First-principles data

Calculations on interstitial C in monoclinic HfO2 (P21/c) (net spin 1 μB at charge +1 and 0 μB at charge 0) with HISS (remark: the host also self-traps holes; such values missed their lab check) yield an emission bandwidth at 0 K for hole capture by a center of charge 0 of 0.64 eV.